When the CoNiCuAl(110) surface (F4̄3m, #216) (4.0 Å film) is calculated with PBEsol, the net moment is 0.30 μB per atom.
We ran HSE06 on In₂Al₆P₅As₃ (P3m1, #156) and found that its calculated widest gap near the Fermi level is 1.499 eV and its calculated gap between filled and empty levels is 1.499 eV.
When a neutral carbon interstitial defect in ZrPd₁₄Au (P4/mmm, #123) (32-atom cell, from the pure elements) is calculated with HSE06 (remark: doubtful: it includes the strain energy of another functional's geometry), the defect formation energy is 0.17 eV.
When a neutral Sn-on-Bi antisite in La6SnBi (P4/mmm) (32-atom cell, from the pure elements) is calculated with LDA (remark: doubtful: it includes the strain energy of another functional's geometry), the defect formation energy is 0.31 eV.
We ran vdW-DF-cx on BaSr2Zn (P4mm) and found that its density of states within about 0.2 eV of the Fermi level is 0.834 states/eV per atom.
When the neutral gallium self-interstitial in Ga₂Al₃BAs₆ (Cm, #8) (72-atom cell) is calculated with PBEsol, the net spin moment of the cell is 1 μB and the largest spin moment on one atom is 0.071 μB.
When a (110)-cut slab of Ta₃Ag₂ (about 7 Å thick) is calculated with r²SCAN, the density of states within about 0.2 eV of the Fermi level is 0.649 states/eV per atom.
We ran r²SCAN+D3(BJ) on a sheet of Sb2Te3 (P-3m1) (2 layers) and found that its ionization potential is 4.85 eV.
When CoPdNi₃ (Imm2, #44) is calculated with PBEsol, the density of states within about 0.4 eV of the Fermi level is 1.344 states/eV per atom, the spin polarisation near the Fermi level is -66.58 % and the largest spin moment on one atom is 1.802 μB.
When a neutral nickel vacancy (site 7 of 7) in Cr₂Ni₁₃ (P1̄, #2) (30-atom cell, Ni-rich) is calculated with PET-OMat-S (machine-learned potential), the defect formation energy is 1.62 eV.
We ran AM05 on neutral rhenium on the tungsten site in W₂ReO₉ (Cmmm, #65) (24-atom cell, from the pure elements) (remark: doubtful: it includes the strain energy of another functional's geometry) and found that its defect formation energy is 2.11 eV.
When LuCu₆O₈ (Fm3̄m, #225) is calculated with SCAN, the density of states within about 0.4 eV of the Fermi level is 0.428 states/eV per atom.